Calculated properties

Formula; Space group; Case; Theory; Remark; Result
tetragonal (P42/nmc) phase of ZrO2 doped with Gd on 12.5% of cation sites, with 3.12% of the O sites vacant for charge compensation; -; zero stress, one Zr28Gd4O62 special quasirandom structure (SQS); PBEsol; not checked against measurements; "smallest of the three pseudocubic lattice parameters 5.124 angstrom; intermediate axis length of the pseudocubic unit cell 5.125 angstrom; longest cell edge in the pseudocubic setting 5.150 angstrom"
Hf; P63/mmc; deformation-type intrinsic stacking fault (I2) on (0001), εzz = −3% (z ∥ plane normal), enthalpy at the corresponding fixed σzz; r2SCAN; not checked against measurements; fault energy per unit area 411 mJ/m²